First-principles data

Si in place of one Rh atom 1.8 Å below the Rh(100) surface | rev-vdW-DF2 | height of Si above the clean surface's top atoms -1.81 Å | displacement of Si from the lattice site 0.02 Å | distance from Si to the nearest Rh 2.56 Å | Bader charge of Si 0.81 e | largest displacement of a host atom 0.07 Å
C [Fd-3m], Mn migration by the interstitial mechanism, path: the lowest for long-range travel, charge +1 | DFT-HSE06 (remark: a doubtful electronic state) | migration barrier 1.97 eV